1. CoLiNa2H6, slab model of the (110) surface, thickness ≈ 7 Å, Cl substituted for the outermost H: DFT (PBEsol) (remark: doubtful: the cell's symmetry or starting geometry may have kept it from a lower structure) density of states within about 0.2 eV of the Fermi level 0.261 states/eV per atom
2. ZnPt2Fe (P4/mmm, No. 123): rVV10+SOC density of states within about 0.2 eV of the Fermi level 0.490 states/eV per atom, largest spin moment on one atom 2.875 μB, largest orbital moment on one atom, in size 0.043 μB
3. half-Heusler BiNiZr(1 1 0) surface, film thickness 6.6 Å: r2SCAN+rVV10 density of states within about 0.2 eV of the Fermi level 0.665 states/eV per atom
4. NiSe (P-3m1), sheet, 1 layer: hybrid DFT (HSE06) density of states within about 0.2 eV of the Fermi level 0.509 states/eV per atom
5. GaAg3Sr(1 0 0) surface (I4mm, No. 107), film thickness 9.4 Å: HISS (remark: doubtful) density of states within about 0.2 eV of the Fermi level 0.282 states/eV per atom
6. BaCa6 (R-3), (11-20) surface, 8.2 Å film: optB86b-vdW density of states within about 0.2 eV of the Fermi level 1.533 states/eV per atom
7. AlPd, slab model of the (110) surface, thickness ≈ 10 Å, In substituted for the outermost Al: BLYP (remark: doubtful) density of states within about 0.2 eV of the Fermi level 0.400 states/eV per atom
8. Au4Ni(1 1 0) surface (I4/m, No. 87), film thickness 8.9 Å: AM05 density of states within about 0.2 eV of the Fermi level 0.599 states/eV per atom
9. AgIrGe2(1 0 0) surface (Pmn21, No. 31), film thickness 3.7 Å: DFT (r2SCAN) density of states within about 0.2 eV of the Fermi level 0.601 states/eV per atom
10. Ag2AsSe3(0 1 0) surface (Imm2, No. 44), film thickness 12.0 Å: DFT (LDA) density of states within about 0.2 eV of the Fermi level 0.444 states/eV per atom
11. TaMo (P4/nmm), (100) surface, 4.8 Å film: hybrid DFT (HSE06) (remark: doubtful) density of states within about 0.2 eV of the Fermi level 0.845 states/eV per atom
12. PdAuAgIn (I-4m2), (100) surface, 4.2 Å film: DFT (PBEsol) density of states within about 0.2 eV of the Fermi level 0.390 states/eV per atom